Computed values

The (001) surface plane of NaCuZrTe3 [Pnma, #62] (16.3 Å thick film) was studied in HSE06, where its electron affinity (EA) equals 4.2 eV.
Within HSE06, a (100)-oriented slab of BaAl2S4 (ca. 8 Å thick, in the ordered crystal's own setting) is found to have an electron affinity (EA) of 2.4 eV.
The (110) surface plane of ordered BaSe0.5Te0.5 [P4/mmm, #123] (6.8 Å thick film) was studied in PBEsol, where its electron affinity (EA) equals 2.5 eV.
Within PBEsol, the (010) surface plane of Be2ZnSe3 [Cc, #9] (11.3 Å thick film) is found to have an electron affinity (EA) of 3.4 eV.
Within MVS, the (11-20) surface of CdZn2S2Se [R3m] (3.9 Å film) is found to have an electron affinity (EA) of 3.0 eV.
Within r²SCAN, the (100) surface of AgCd2AlO4 [I-42m] (7.6 Å film) is found to have an electron affinity (EA) of 6.1 eV.
A 2D sheet of N2SI2 [P21/c, #14] (2-layer slab) was studied in HSE06+D3(BJ), where its electron affinity (EA) equals 3.5 eV.
The (11-20) surface of CaCuSb [P63/mmc] (6.6 Å film) was studied in GAM, where its electron affinity (EA) equals 3.8 eV.
Within LDA, the (110) surface plane of Al2SiS [I-42d, #122] (15.7 Å thick film) is found to have an electron affinity (EA) of 4.6 eV.
Within mBEEF, a 2D sheet of LiCN4H2O [P-1, #2] (2-layer slab) is found to have an electron affinity (EA) of 1.6 eV.
Within BLYP, a gallium-for-tin substitution in a sheet of Sn2HfF8 (1 in every 8 substituted) (remark: doubtful) is found to have an electron affinity (EA) of 3.8 eV.
The (110) surface plane of hafnon (HfSiO4) (9.3 Å thick film) was studied in vdW-DF-C09, where its electron affinity (EA) equals 3.4 eV.
The (110) surface plane of Sr2CaBN3 [P4/mmm, #123] (7.8 Å thick film) was studied in r2SCAN+SOC, where its electron affinity (EA) equals 1.4 eV.
The (001) surface plane of ordered Ga0.2Al0.8N [Immm, #71] (7.2 Å thick film) was studied in HISS, where its electron affinity (EA) equals 3.1 eV.
Within LDA, the (110) surface of GaAlNAs [Pmn21] (12.6 Å film) is found to have an electron affinity (EA) of 5.2 eV.
Within HSE06, the (100) surface plane of VO2 [I4/m, #87] (10.0 Å thick film) (remark: doubtful) is found to have an electron affinity (EA) of 6.0 eV.
Within HSE03, the (101) surface plane of Cs2SCl4Br2 [I4/mmm, #139] (11.9 Å thick film) is found to have an electron affinity (EA) of 3.7 eV.
Within HISS, the (110) surface plane of zircon-type EuCrO4 (5.2 Å thick film) is found to have an electron affinity (EA) of 5.0 eV.
Within HSE06, the (100) surface plane of MgBiS2Br [C2/m, #12] (12.6 Å thick film) is found to have an electron affinity (EA) of 3.7 eV.
Within r²SCAN, the (110) surface plane of BaCaZnAs2 [Cmc21, #36] (12.5 Å thick film) is found to have an electron affinity (EA) of 1.7 eV.
Within BEEF-vdW, the (110) surface plane of In2NAs [Pmc21, #26] (13.5 Å thick film) is found to have an electron affinity (EA) of 4.8 eV.
Within r²SCAN, the (001) surface plane of LaAl3O6 [C2/c, #15] (5.4 Å thick film) is found to have an electron affinity (EA) of 1.4 eV.
Within vdW-DF2, the (010) surface plane of BaNiGe [Pnma, #62] (4.2 Å thick film) is found to have an electron affinity (EA) of 2.8 eV.
Within r2SCAN+rVV10, a 2D sheet of MgV2O2F8 [C2/m, #12] (2-layer slab) is found to have an electron affinity (EA) of 6.4 eV.
The (001) surface of Gd2ZrO5 [Cmcm] (16.3 Å film) was studied in PBEsol, where its electron affinity (EA) equals 1.3 eV.
Within r²SCAN, the (001) surface plane of ZnWO4 [P21/c, #14] (10.3 Å thick film) is found to have an electron affinity (EA) of 4.9 eV.
The (11-20) surface plane of Li2CaAg2P2 [R-3m, #166] (10.6 Å thick film) was studied in r²SCAN, where its electron affinity (EA) equals 3.9 eV.
Within PBEsol, the (001) surface plane of BaTiO3 [C2/m, #12] (18.1 Å thick film) is found to have an electron affinity (EA) of 3.2 eV. Measurements on BaTiO3 (P4mm) find an electron affinity of 3.82 eV.
A (010)-oriented slab of CaZrO3 (ca. 10 Å thick, in the ordered crystal's own setting, outermost Ca sites occupied by Mg) was studied in HSE06, where its electron affinity (EA) equals 2.0 eV.
The (100) surface plane of matlockite-type CeOCl (4.0 Å thick film) was studied in r²SCAN, where its electron affinity (EA) equals 3.0 eV.
The (110) surface of SrCO3 [Ama2] (8.0 Å film) was studied in LDA, where its electron affinity (EA) equals 1.3 eV.
The (11-20) surface plane of ordered YAs0.5Sb0.5 [P63/mmc, #194] (8.3 Å thick film) was studied in r²SCAN, where its electron affinity (EA) equals 3.8 eV.